Relaxed structures from a DFT study of SiH4 adsorbed on Si-terminated C54-TiSi2(111) precovered with 5.9 I per nm²

They can include metastable forms and reference structures, such as a clean host or a free molecule. Learned potentials proposed many of the starting structures, and made any amorphous part.

A slab (H4I8Si49Ti24), relaxed in rev-vdW-DF2 with the first 30 atoms held:
85
Lattice="11.8869 0 0 -3.2621 11.4608 0 0 0 25" pbc="T T F"
Si 0.07 2.651 6
Si 6.014 2.651 6
Si 2.945 6.471 6
Si 8.889 6.471 6
Si -0.123 10.292 6
Si 5.82 10.292 6
Si 3.042 1.896 6.934
Si 8.986 1.896 6.934
Si -0.026 5.716 6.934
Si 5.917 5.716 6.934
Si 2.849 9.536 6.934
Si 8.792 9.536 6.934
Ti 5.072 0.384 7.256
Ti 11.016 0.384 7.256
Ti 2.004 4.204 7.256
Ti 7.947 4.204 7.256
Ti -1.065 8.024 7.256
Ti 4.879 8.024 7.256
Ti -0.968 3.448 8.19
Ti 4.975 3.448 8.19
Ti 1.907 7.269 8.19
Ti 7.85 7.269 8.19
Ti -1.162 11.089 8.19
Ti 4.782 11.089 8.19
Si 1.062 1.936 8.512
Si 7.005 1.936 8.512
Si 3.937 5.757 8.512
Si 9.88 5.757 8.512
Si 0.868 9.577 8.512
Si 6.812 9.577 8.512
Si 3.967 1.207 9.441
Si 9.907 1.215 9.445
Si 0.91 5.032 9.441
Si 6.851 5.05 9.431
Si -2.174 8.861 9.428
Si 3.782 8.857 9.436
Si 2.918 3.449 9.728
Si 8.827 3.483 9.722
Si -0.192 7.297 9.709
Si 5.795 7.283 9.723
Si 2.689 11.106 9.711
Si 8.675 11.103 9.726
Si -0.023 2.704 10.498
Si 5.884 2.675 10.5
Si 2.864 6.539 10.495
Si 5.72 10.369 10.507
Si 8.814 6.492 10.638
Si -0.213 10.29 10.637
Ti 1.98 1.134 11.112
Ti 7.937 1.179 11.103
Ti -1.038 4.975 11.092
Ti 4.855 4.956 11.097
Ti 1.847 8.8 11.101
Ti 7.717 8.785 11.098
Ti 4.944 0.343 11.977
Ti 10.926 0.422 11.961
Ti 1.937 4.229 11.971
Ti 7.899 4.259 12.008
Ti -1.167 8.023 11.976
Ti 4.791 8.055 11.967
Si 6.745 6.488 12.146
Si 3.849 2.662 12.204
Si 9.849 2.704 12.222
Si 0.838 6.515 12.205
Si -2.287 10.292 12.156
Si 3.717 10.353 12.236
Si 0.319 2.463 12.847
Si 6.141 2.606 12.841
Si 3.192 6.263 12.838
Si 6.066 10.077 12.855
Si 8.775 6.915 13.243
Si -0.251 10.67 13.247
I 9.074 3.793 14.625
I 0.137 7.583 14.577
I 2.931 11.41 14.688
I 7.177 11.315 14.833
I 1.47 3.665 14.875
I 4.408 7.361 14.851
H 5.395 3.56 15.318
I 8.231 7.437 15.694
I -0.845 11.182 15.686
Si 5.393 3.451 16.811
H 4.2 2.668 17.239
H 6.637 2.763 17.256
H 5.34 4.823 17.395

A slab (H4I8Si49Ti24), relaxed in rev-vdW-DF2 with the first 30 atoms held:
85
Lattice="11.8869 0 0 -3.2621 11.4608 0 0 0 25" pbc="T T F"
Si 0.07 2.651 6
Si 6.014 2.651 6
Si 2.945 6.471 6
Si 8.889 6.471 6
Si -0.123 10.292 6
Si 5.82 10.292 6
Si 3.042 1.896 6.934
Si 8.986 1.896 6.934
Si -0.026 5.716 6.934
Si 5.917 5.716 6.934
Si 2.849 9.536 6.934
Si 8.792 9.536 6.934
Ti 5.072 0.384 7.256
Ti 11.016 0.384 7.256
Ti 2.004 4.204 7.256
Ti 7.947 4.204 7.256
Ti -1.065 8.024 7.256
Ti 4.879 8.024 7.256
Ti -0.968 3.448 8.19
Ti 4.975 3.448 8.19
Ti 1.907 7.269 8.19
Ti 7.85 7.269 8.19
Ti -1.162 11.089 8.19
Ti 4.782 11.089 8.19
Si 1.062 1.936 8.512
Si 7.005 1.936 8.512
Si 3.937 5.757 8.512
Si 9.88 5.757 8.512
Si 0.868 9.577 8.512
Si 6.812 9.577 8.512
Si 3.973 1.212 9.443
Si 9.913 1.217 9.443
Si 0.911 5.031 9.44
Si 6.849 5.055 9.429
Si -2.175 8.858 9.43
Si 3.775 8.858 9.428
Si 2.919 3.449 9.721
Si 8.826 3.482 9.725
Si -0.19 7.293 9.715
Si 5.794 7.292 9.727
Si 2.695 11.112 9.7
Si 8.679 11.103 9.729
Si -0.016 2.702 10.499
Si 5.9 2.702 10.533
Si 2.862 6.544 10.498
Si 5.732 10.376 10.512
Si 8.815 6.485 10.645
Si -0.221 10.289 10.628
Ti 1.994 1.134 11.124
Ti 7.942 1.182 11.092
Ti -1.03 4.97 11.096
Ti 4.849 4.97 11.083
Ti 1.836 8.8 11.097
Ti 7.719 8.784 11.106
Ti 4.953 0.33 11.974
Ti 10.929 0.417 11.966
Ti 1.957 4.213 11.974
Ti 7.875 4.234 12.016
Ti -1.166 8.016 11.985
Ti 4.786 8.058 11.979
Si 6.743 6.482 12.144
Si 3.736 10.357 12.138
Si 3.921 2.675 12.188
Si 9.853 2.702 12.221
Si 0.844 6.504 12.22
Si -2.276 10.293 12.162
Si 0.322 2.463 12.849
Si 3.202 6.247 12.841
Si 6.21 2.492 12.92
Si 6.052 10.088 12.869
Si -0.217 10.61 13.242
Si 8.762 6.918 13.251
I 9.114 3.815 14.616
I 0.096 7.502 14.598
I 6.199 0.346 14.747
I 7.195 11.316 14.836
I 1.515 3.619 14.879
I 4.331 7.435 14.854
H 5.242 3.873 15.339
I 8.187 7.423 15.698
I -0.818 11.1 15.685
Si 5.227 3.684 16.822
H 4.318 2.554 17.166
H 6.608 3.386 17.295
H 4.735 4.938 17.464

A slab (H4I8Si49Ti24), relaxed in rev-vdW-DF2 with the first 30 atoms held:
85
Lattice="11.8869 0 0 -3.2621 11.4608 0 0 0 25" pbc="T T F"
Si 0.07 2.651 6
Si 6.014 2.651 6
Si 2.945 6.471 6
Si 8.889 6.471 6
Si -0.123 10.292 6
Si 5.82 10.292 6
Si 3.042 1.896 6.934
Si 8.986 1.896 6.934
Si -0.026 5.716 6.934
Si 5.917 5.716 6.934
Si 2.849 9.536 6.934
Si 8.792 9.536 6.934
Ti 5.072 0.384 7.256
Ti 11.016 0.384 7.256
Ti 2.004 4.204 7.256
Ti 7.947 4.204 7.256
Ti -1.065 8.024 7.256
Ti 4.879 8.024 7.256
Ti -0.968 3.448 8.19
Ti 4.975 3.448 8.19
Ti 1.907 7.269 8.19
Ti 7.85 7.269 8.19
Ti -1.162 11.089 8.19
Ti 4.782 11.089 8.19
Si 1.062 1.936 8.512
Si 7.005 1.936 8.512
Si 3.937 5.757 8.512
Si 9.88 5.757 8.512
Si 0.868 9.577 8.512
Si 6.812 9.577 8.512
Si 3.979 1.211 9.443
Si 9.919 1.229 9.431
Si 0.895 5.04 9.427
Si 6.851 5.037 9.437
Si 3.772 8.847 9.44
Si -2.174 8.855 9.445
Si 2.877 3.476 9.708
Si 8.865 3.462 9.723
Si -0.144 7.283 9.726
Si 5.757 7.285 9.711
Si 2.725 11.09 9.73
Si 8.633 11.123 9.723
Si 5.934 2.718 10.497
Si 8.789 6.549 10.507
Si -0.22 10.344 10.497
Si 5.687 10.314 10.495
Si -0.005 2.672 10.637
Si 2.856 6.471 10.639
Ti 7.925 1.136 11.1
Ti 2.028 1.155 11.092
Ti -1.1 4.965 11.098
Ti 4.916 4.981 11.102
Ti 1.785 8.776 11.112
Ti 7.743 8.82 11.103
Ti 5.005 0.41 11.972
Ti 10.968 0.441 12.009
Ti 1.902 4.203 11.974
Ti 7.86 4.234 11.967
Ti 4.75 7.985 11.974
Ti -1.157 8.062 11.96
Si 9.815 2.669 12.148
Si 3.907 2.695 12.202
Si 0.783 6.473 12.157
Si 6.785 6.532 12.242
Si -2.235 10.345 12.229
Si 3.65 10.302 12.208
Si 6.262 2.443 12.841
Si 0.12 10.101 12.846
Si 5.945 10.249 12.832
Si 9.137 6.255 12.854
Si -0.039 3.093 13.241
Si 2.817 6.859 13.247
I 3.217 3.778 14.574
I -3.035 11.412 14.637
I 6.009 7.578 14.681
I -1.635 7.491 14.831
I 7.486 3.541 14.855
I 1.234 11.31 14.874
H 5 11.232 15.275
I -0.569 3.627 15.69
I 2.234 7.387 15.687
Si 5.022 11.334 16.768
H 7.035 0.549 17.224
H 9.469 0.673 17.188
H 5.094 9.965 17.351

A slab (H4I8Si49Ti24), relaxed in rev-vdW-DF2 with the first 30 atoms held:
85
Lattice="11.8869 0 0 -3.2621 11.4608 0 0 0 25" pbc="T T F"
Si 0.07 2.651 6
Si 6.014 2.651 6
Si 2.945 6.471 6
Si 8.889 6.471 6
Si -0.123 10.292 6
Si 5.82 10.292 6
Si 3.042 1.896 6.934
Si 8.986 1.896 6.934
Si -0.026 5.716 6.934
Si 5.917 5.716 6.934
Si 2.849 9.536 6.934
Si 8.792 9.536 6.934
Ti 5.072 0.384 7.256
Ti 11.016 0.384 7.256
Ti 2.004 4.204 7.256
Ti 7.947 4.204 7.256
Ti -1.065 8.024 7.256
Ti 4.879 8.024 7.256
Ti -0.968 3.448 8.19
Ti 4.975 3.448 8.19
Ti 1.907 7.269 8.19
Ti 7.85 7.269 8.19
Ti -1.162 11.089 8.19
Ti 4.782 11.089 8.19
Si 1.062 1.936 8.512
Si 7.005 1.936 8.512
Si 3.937 5.757 8.512
Si 9.88 5.757 8.512
Si 0.868 9.577 8.512
Si 6.812 9.577 8.512
Si 3.963 1.22 9.427
Si 9.92 1.217 9.437
Si 0.894 5.035 9.445
Si 6.841 5.027 9.44
Si -2.162 8.87 9.432
Si 3.786 8.851 9.443
Si 2.925 3.463 9.725
Si 8.826 3.465 9.711
Si -0.186 7.303 9.723
Si 5.793 7.27 9.73
Si 2.683 11.117 9.708
Si 8.671 11.103 9.723
Si -0.03 2.728 10.507
Si 2.849 6.523 10.497
Si 8.756 6.494 10.495
Si 5.74 10.358 10.497
Si 5.924 2.651 10.639
Si -0.199 10.312 10.637
Ti 1.968 1.145 11.098
Ti 7.985 1.16 11.102
Ti -1.075 5 11.103
Ti 4.853 4.956 11.112
Ti 1.835 8.795 11.093
Ti 7.731 8.776 11.1
Ti 4.971 0.383 11.975
Ti 10.929 0.414 11.966
Ti 1.912 4.242 11.96
Ti 7.818 4.165 11.974
Ti -1.113 8.081 12.009
Ti 4.811 8.051 11.972
Si -2.266 10.31 12.148
Si 3.851 2.653 12.157
Si 9.853 2.712 12.243
Si 0.833 6.525 12.23
Si 6.718 6.482 12.207
Si 3.713 10.336 12.202
Si 3.188 6.282 12.845
Si 9.013 6.429 12.832
Si 6.068 10.084 12.841
Si 0.318 2.436 12.854
Si 5.885 3.039 13.248
Si -0.233 10.733 13.241
I 0.032 7.591 14.637
I 3.023 11.418 14.574
I 9.077 3.758 14.682
I 1.434 3.671 14.831
I 4.304 7.49 14.874
I 7.292 11.183 14.855
H 8.086 7.436 15.274
I 5.302 3.566 15.688
I -0.764 11.266 15.69
Si 8.096 7.522 16.768
H 6.85 8.206 17.22
H 9.285 8.304 17.208
H 8.148 6.145 17.335

A slab (H4I8Si49Ti24), relaxed in rev-vdW-DF2 with the first 30 atoms held:
85
Lattice="11.8869 0 0 -3.2621 11.4608 0 0 0 25" pbc="T T F"
Si 0.07 2.651 6
Si 6.014 2.651 6
Si 2.945 6.471 6
Si 8.889 6.471 6
Si -0.123 10.292 6
Si 5.82 10.292 6
Si 3.042 1.896 6.934
Si 8.986 1.896 6.934
Si -0.026 5.716 6.934
Si 5.917 5.716 6.934
Si 2.849 9.536 6.934
Si 8.792 9.536 6.934
Ti 5.072 0.384 7.256
Ti 11.016 0.384 7.256
Ti 2.004 4.204 7.256
Ti 7.947 4.204 7.256
Ti -1.065 8.024 7.256
Ti 4.879 8.024 7.256
Ti -0.968 3.448 8.19
Ti 4.975 3.448 8.19
Ti 1.907 7.269 8.19
Ti 7.85 7.269 8.19
Ti -1.162 11.089 8.19
Ti 4.782 11.089 8.19
Si 1.062 1.936 8.512
Si 7.005 1.936 8.512
Si 3.937 5.757 8.512
Si 9.88 5.757 8.512
Si 0.868 9.577 8.512
Si 6.812 9.577 8.512
Si 3.966 1.206 9.44
Si 9.906 1.215 9.445
Si 0.911 5.031 9.443
Si 6.85 5.049 9.431
Si -2.174 8.861 9.427
Si 3.783 8.857 9.437
Si 2.918 3.449 9.73
Si 8.827 3.482 9.723
Si -0.191 7.296 9.708
Si 5.796 7.283 9.723
Si 2.689 11.105 9.711
Si 8.675 11.103 9.725
Si -0.026 2.703 10.497
Si 5.881 2.673 10.496
Si 2.865 6.538 10.497
Si 5.72 10.369 10.507
Si 8.813 6.492 10.637
Si -0.213 10.291 10.638
Ti 1.978 1.135 11.112
Ti 7.936 1.179 11.103
Ti -1.04 4.975 11.093
Ti 4.856 4.956 11.099
Ti 1.848 8.801 11.102
Ti 7.718 8.785 11.098
Ti 4.943 0.344 11.974
Ti 10.924 0.422 11.96
Ti 1.936 4.23 11.972
Ti 7.899 4.261 12.009
Ti -1.166 8.023 11.975
Ti 4.792 8.054 11.966
Si 6.746 6.489 12.148
Si 3.844 2.661 12.208
Si 9.845 2.704 12.229
Si 0.839 6.516 12.202
Si -2.286 10.293 12.157
Si 3.716 10.353 12.242
Si 0.314 2.461 12.846
Si 6.138 2.609 12.833
Si 3.194 6.263 12.841
Si 6.068 10.075 12.854
Si 8.78 6.913 13.241
Si -0.252 10.678 13.247
I 9.046 3.771 14.636
I 0.148 7.598 14.574
I 2.941 11.4 14.681
I 7.184 11.311 14.831
I 1.43 3.669 14.874
I 4.417 7.362 14.855
H 5.194 3.608 15.278
I 8.248 7.445 15.69
I -0.834 11.206 15.687
Si 5.211 3.688 16.772
H 3.971 4.378 17.232
H 6.407 4.46 17.209
H 5.256 2.309 17.335

A slab (H4I8Si49Ti24), relaxed in rev-vdW-DF2 with the first 30 atoms held:
85
Lattice="11.8869 0 0 -3.2621 11.4608 0 0 0 25" pbc="T T F"
Si 0.07 2.651 6
Si 6.014 2.651 6
Si 2.945 6.471 6
Si 8.889 6.471 6
Si -0.123 10.292 6
Si 5.82 10.292 6
Si 3.042 1.896 6.934
Si 8.986 1.896 6.934
Si -0.026 5.716 6.934
Si 5.917 5.716 6.934
Si 2.849 9.536 6.934
Si 8.792 9.536 6.934
Ti 5.072 0.384 7.256
Ti 11.016 0.384 7.256
Ti 2.004 4.204 7.256
Ti 7.947 4.204 7.256
Ti -1.065 8.024 7.256
Ti 4.879 8.024 7.256
Ti -0.968 3.448 8.19
Ti 4.975 3.448 8.19
Ti 1.907 7.269 8.19
Ti 7.85 7.269 8.19
Ti -1.162 11.089 8.19
Ti 4.782 11.089 8.19
Si 1.062 1.936 8.512
Si 7.005 1.936 8.512
Si 3.937 5.757 8.512
Si 9.88 5.757 8.512
Si 0.868 9.577 8.512
Si 6.812 9.577 8.512
Si 3.987 1.227 9.446
Si 0.905 5.04 9.444
Si 6.825 5.015 9.444
Si -2.171 8.846 9.435
Si 3.76 8.871 9.421
Si 9.939 1.209 9.466
Si 2.917 3.462 9.746
Si 8.846 3.453 9.73
Si -0.164 7.293 9.713
Si 5.771 7.283 9.735
Si 2.719 11.118 9.745
Si 8.675 11.101 9.72
Si 2.841 6.504 10.509
Si 8.754 6.515 10.486
Si 5.704 10.347 10.508
Si -0.237 10.358 10.513
Si -0.018 2.711 10.595
Si 5.922 2.675 10.616
Ti 2.001 1.177 11.097
Ti 7.973 1.152 11.142
Ti -1.098 4.998 11.073
Ti 4.874 4.97 11.148
Ti 1.803 8.792 11.125
Ti 7.745 8.798 11.117
Ti 10.949 0.387 11.96
Ti 4.996 0.467 11.998
Ti 1.815 4.245 12.003
Ti 7.878 4.155 11.999
Ti 4.784 8.02 11.994
Ti -1.177 8.08 11.979
Si 0.752 6.552 12.078
Si 3.835 2.732 12.205
Si -2.196 10.39 12.178
Si 3.696 10.368 12.196
Si 9.977 2.704 12.299
Si 6.755 6.489 12.296
Si 9.067 6.33 12.838
Si 3.034 6.487 12.908
Si 0.119 10.114 12.87
Si 5.966 10.132 12.857
Si 0.484 2.314 13.113
Si 5.973 2.886 13.202
I 9.071 3.553 14.706
I 5.716 7.294 14.747
I 7.188 11.114 14.847
I 2.082 5.146 14.889
I -1.625 7.562 14.886
I 1.391 11.088 14.881
I 1.204 1.783 15.558
I 5.444 3.234 15.693
H 4.255 9.659 16.651
H 7.541 0.631 16.771
Si 4.338 10.834 17.568
H 5.624 10.778 18.321
H 3.195 10.794 18.524

A slab (I8Si48Ti24), relaxed in rev-vdW-DF2 with the first 30 atoms held:
80
Lattice="11.8869 0 0 -3.2621 11.4608 0 0 0 25" pbc="T T F"
Si 0.07 2.651 6
Si 6.014 2.651 6
Si 2.945 6.471 6
Si 8.889 6.471 6
Si -0.123 10.292 6
Si 5.82 10.292 6
Si 3.042 1.896 6.934
Si 8.986 1.896 6.934
Si -0.026 5.716 6.934
Si 5.917 5.716 6.934
Si 2.849 9.536 6.934
Si 8.792 9.536 6.934
Ti 5.072 0.384 7.256
Ti 11.016 0.384 7.256
Ti 2.004 4.204 7.256
Ti 7.947 4.204 7.256
Ti -1.065 8.024 7.256
Ti 4.879 8.024 7.256
Ti -0.968 3.448 8.19
Ti 4.975 3.448 8.19
Ti 1.907 7.269 8.19
Ti 7.85 7.269 8.19
Ti -1.162 11.089 8.19
Ti 4.782 11.089 8.19
Si 1.062 1.936 8.512
Si 7.005 1.936 8.512
Si 3.937 5.757 8.512
Si 9.88 5.757 8.512
Si 0.868 9.577 8.512
Si 6.812 9.577 8.512
Si 3.979 1.211 9.441
Si 9.92 1.23 9.432
Si 0.894 5.04 9.427
Si 6.85 5.037 9.436
Si 3.775 8.848 9.441
Si -2.173 8.855 9.445
Si 2.877 3.476 9.709
Si 8.863 3.463 9.722
Si -0.144 7.283 9.725
Si 5.758 7.286 9.71
Si 2.723 11.089 9.725
Si 8.633 11.123 9.724
Si 5.931 2.718 10.494
Si 8.788 6.549 10.507
Si -0.216 10.343 10.498
Si 5.694 10.321 10.505
Si -0.003 2.671 10.639
Si 2.855 6.469 10.634
Ti 7.922 1.139 11.094
Ti 2.032 1.153 11.093
Ti -1.102 4.965 11.097
Ti 4.915 4.98 11.103
Ti 1.789 8.774 11.113
Ti 7.744 8.82 11.104
Ti 5.009 0.407 11.968
Ti 10.966 0.437 12.011
Ti 1.902 4.202 11.976
Ti 7.86 4.234 11.967
Ti 4.749 7.979 11.973
Ti -1.154 8.063 11.961
Si 9.816 2.668 12.144
Si 3.906 2.692 12.207
Si 0.781 6.471 12.154
Si 6.787 6.533 12.235
Si -2.231 10.344 12.225
Si 3.662 10.303 12.201
Si 6.259 2.444 12.837
Si 0.127 10.104 12.848
Si 5.954 10.229 12.848
Si 9.137 6.255 12.854
Si -0.044 3.102 13.243
Si 2.82 6.838 13.243
I 3.205 3.749 14.579
I -2.988 11.445 14.623
I 6.003 7.606 14.686
I -1.641 7.497 14.83
I 7.486 3.527 14.851
I 1.297 11.292 14.872
I -0.579 3.634 15.691
I 2.224 7.342 15.684
